{"compound": "Al4PAsSb2", "space_group": "Pmm2", "method": "HISS", "remark": "doubtful", "effective mass of electrons [m0]": 0.31}
{"compound": "ordered Ge0.7Si0.3", "space_group": "R3m", "method": "HSEsol", "effective mass of electrons [m0]": 0.24}